Simulation summary

IrF<sub>6</sub> adsorbed on NH-precovered Ir(111) with 3.9 NH per nm², lateral cell area: 1.03 nm² by rev-vdW-DF2 (remark: the layer has a lower arrangement that the search missed; the search may have missed a lower arrangement of the layer) => closest F(ads)–Ir(surf) contact 2.17 Å, largest Ir-F bond length inside the adsorbate 2.01 Å